First-principles data

Calculations on a (110)-oriented Fr2NaFeCl6 surface in Fm-3m, No. 225 (14.6 Å film) with optPBE-vdW (remark: doubtful: it includes the strain energy of another functional's geometry) yield a specific surface energy of 0.33 J m-2.
Calculations on a (010)-oriented La3In2Ga2 surface in C2/m, No. 12 (10.4 Å film) with r2SCAN+SOC yield a specific surface energy of 0.97 J m-2.
With HSE06 hybrid DFT, we obtain for a (010)-oriented Pb5S3Te2 surface in R-3m, No. 166 (4.3 Å film) (remark: doubtful: it includes the strain energy of another functional's geometry) a specific surface energy of 0.15 J m-2.
Calculations on a (010)-oriented V3Al surface in Cmmm, No. 65 (8.5 Å film) with DFT-LDA (remark: doubtful: it includes the strain energy of another functional's geometry) yield a specific surface energy of 2.12 J m-2.
Calculations on the (11-20) surface of RbLiSnF6 in P312 (10.8 Å film) with SOGGA (remark: doubtful: it includes the strain energy of another functional's geometry) yield a specific surface energy of 0.69 J m-2.
Calculations on a (100)-oriented BeCdSe2 surface in Pmn21, No. 31 (11.7 Å film) with WC (remark: doubtful: it includes the strain energy of another functional's geometry) yield a specific surface energy of 0.45 J m-2.
Calculations on a (11-20)-oriented CaLaPTe surface in R3m, No. 160 (10.8 Å film) with HSE12 (remark: doubtful: it includes the strain energy of another functional's geometry) yield a specific surface energy of 0.94 J m-2.
Calculations on a (100)-oriented FrNaH2 surface in P4/nmm, No. 129 (4.5 Å film) with r2SCAN meta-GGA yield a specific surface energy of 0.22 J m-2.
Calculations on a (100)-oriented La2PtGa surface in P21/m, No. 11 (5.7 Å film) with MACE-MPA-0 (machine-learned potential) yield a specific surface energy of 0.69 J m-2.
With MS-B86bl, we obtain for a (11-20)-oriented ZrTiNb2N4 surface in P3m1, No. 156 (6.0 Å film) (remark: doubtful: it includes the strain energy of another functional's geometry) a specific surface energy of 2.40 J m-2.
Calculations on the (001) surface of HfCoAl2 in Cmcm (6.6 Å film) with DFT (PBEsol) yield a specific surface energy of 2.25 J m-2.
With r2SCAN+rVV10, we obtain for the (10-10) surface of Mg3NiIn3Ge2 in P-62m (6.3 Å film) a specific surface energy of 0.85 J m-2.
Calculations on a (100)-oriented Mg2HgZn2Te5 surface in Imm2, No. 44 (8.9 Å film) with DFT (PBEsol) yield a specific surface energy of 0.30 J m-2.
Calculations on the (11-20) surface of CsBiSTe in R3m (13.0 Å film) with DFT (PBEsol) yield a specific surface energy of 0.27 J m-2.
With r2SCAN-L, we obtain for a (101)-oriented PdNi2Al3 surface in P4/mmm, No. 123 (13.8 Å film) (remark: doubtful: it includes the strain energy of another functional's geometry) a specific surface energy of 1.96 J m-2.
Calculations on a (101)-oriented CsRu2As2 surface in I4/mmm, No. 139 (15.5 Å film) with SevenNet-l3i5 (machine-learned potential) yield a specific surface energy of 0.85 J m-2.